First-principles data

Compound, Space group, Theory, Bulk modulus [GPa]
CaLaPd6Au4, "Immm, orthorhombic", r2SCAN, 127
Hf2RhAg3, "P4mm, tetragonal", MACE-MPA-0 (machine-learned potential), 125